DFT results

Q: What does ωB97M-V/C-PCM//B3LYP-D4 give for Si–N bond cleavage in the silicon nitride cluster model Si(NH₂)₃-NHSiH₃ by HF with HCl in aqueous solution (3 additional explicit water molecules, 1 M preassociated etchant, associative pathway) (remark: this method missed its lab check)?
A: The ΔGPC relative to isolated reactants (T = 25 °C) is -156.2 kJ mol⁻¹.

Q: What does r²SCAN-D4/SMD//B3LYP-D4 give for the aqueous cleavage of the Si-Si bond of SiH(OH)2-SiH3 (a cluster model of silicon) by HF2⁻ (3 further explicit waters, etchant at 1 mol/L, associative path) (remark: this method missed its lab check)?
A: The ΔGPC relative to isolated reactants (T = 25 °C) is -115.1 kJ mol⁻¹.

Q: What does ωB97M-V/C-PCM//B3LYP-D4 give for the aqueous cleavage of the Si-N bond of Si(NH2)2F-NHSiH3 (a cluster model of silicon nitride) by NH2OH (by its O) (3 further explicit waters, etchant at 1 mol/L, associative path) (remark: this method missed its lab check)?
A: The ΔGPC relative to isolated reactants (T = 25 °C) is -20.0 kJ mol⁻¹.

Q: What does LC-ωPBE-D3(BJ)/SMD//B3LYP-D4 give for the aqueous InCl₂(H₂O)-PH₂ + H₃PO₄ reaction (In–P cleavage, InP cluster model) (3 additional explicit waters, etchant concentration 1 mol/L, via initial coordination of the entering group to the metal) (remark: this method missed its lab check; includes the metal's uptake of water; the metal may hold too few waters)?
A: The ΔGPC relative to isolated reactants (T = 25 °C) is -8.6 kJ mol⁻¹.